Crystal, Symmetry, Case, Theory, Remark, Result
Fe₄TiSi₃, "P4/mmm, tetragonal", "neutral Si vacancy defect (site 3 of 3), 32-atom cell, from the pure elements", SG4, -, E_form 3.27 eV
TiMoN₂, "P6₃/mmc, hexagonal", "neutral Mo vacancy defect, 32-atom cell, from the pure elements", DFT-r2SCAN, -, E_form 2.39 eV
K₂MoO₃S, "C2/m, monoclinic", "neutral S vacancy defect, 28-atom cell", DFT-PBEsol, -, calculated ε(lowest unoccupied) − ε(highest occupied) 1.086 eV
V3O7, Pmmn, "neutral V vacancy (7-fold site), 40-atom cell", r2SCAN+D3(BJ), -, net magnetic moment of the simulation cell (spin only) 1 Bohr magnetons; maximum site-projected spin moment 0.822 Bohr magnetons
SrMg₅Zn₂, "Immm, orthorhombic", "Ag at the Mg position (10-fold site), 1 in 15", DFT-HSE06, -, ΔE_sub -0.19 eV
(11-20) LaYBiTe surface, "R3m, rhombohedral", 6.7 Å film, DFT-PBEsol, -, specific surface energy 0.93 J/m²
Ti5Sn3, P63/mcm, "Ta substituting for Ti (15-fold site), 1 in 20", DFT (LDA), -, density of states within about 0.4 eV of the Fermi energy 0.968 states/eV per atom
ReSeTe, -, two-dimensional (2D) nanosheet, DFT-PBEsol, -, IP 4.85 eV
NbMoS₂Se₂, "Pm, monoclinic", "As at the Se position (site 4 of 4), 1 in 8", DFT-r2SCAN, -, density of states within about 0.4 eV of the Fermi energy 0.376 states/eV per atom
(100) Zn₅S₂Te₃ surface, "I-4m2, tetragonal", 4.1 Å film, DFT-PBEsol, -, IP 5.10 eV
(100) α-LiNbWO₆ surface, -, 4.7 Å film, optB88-vdW, -, CBM depth below vacuum 4.24 eV
epsilon-FeSi-type nickel monosilicide, -, "Cd at the Ni position, 1 in 16", DFT-r2SCAN, -, unit-cell edge length a 4.529 Å; average of the 7 shortest interatomic distances from the doping site 2.628 Å; per-atom volume change ΔV/V0 4.397 %
Sr4MnRe3Si4, I-42m, -, DFT-r2SCAN, not the ground state, ΔHf -0.31 eV/atom
FrRbMnF₆, "F-43m, cubic", -, DFT-PBEsol, -, maximum site-projected spin moment 2.487 Bohr magnetons
Eu₂Zn₄Si₃Ge, "Amm2, orthorhombic", -, DFT-PBEsol, -, density of states within about 0.4 eV of the Fermi energy 0.678 states/eV per atom; spin polarization near the Fermi level 58.80 %; Voigt–Reuss–Hill shear modulus 36.38 GPa; Hill-averaged Young's modulus 94.50 GPa; highest zone-center phonon frequency of the computed cell 427.6 cm^-1; maximum site-projected spin moment 6.773 Bohr magnetons
SnPS3, R-3, "sheet, 2 layers", rev-vdW-DF2, -, calculated band gap 1.60 eV